Computed values

When the (001) surface of Cu3Sb4S8 (Pm) is calculated with DFT (PBE), the γ_surf is 0.10 J m-2.
We ran r2SCAN meta-GGA on the TiW3(1 1 2) surface (Immm) and found that its γ_surf is 3.08 J m-2.
We ran r2SCAN meta-GGA on the BaPdH2(1 1 0) surface (P4/mmm) (alternative termination) (remark: perhaps lowered by a distortion) and found that its γ_surf is 0.59 J m-2.
When the SrPd3O4(1 1 1) surface (Pm-3n) is calculated with r2SCAN+rVV10, the γ_surf is 1.75 J m-2.
We ran r2SCAN+rVV10 on the BaAuSb(11-23) surface (P6_3/mmc) and found that its γ_surf is 0.81 J m-2.
When the fluorite-type AuIn2(1 1 1) surface is calculated with DFT (PBE), the γ_surf is 0.49 J m-2.
We ran r2SCAN+rVV10 on the BaAuGe3(1 1 0) surface (I4mm) and found that its γ_surf is 0.90 J m-2.
When the CuAl2-type Zr2Ni(1 1 0) surface (NM calculation) is calculated with r2SCAN meta-GGA, the γ_surf is 2.01 J m-2.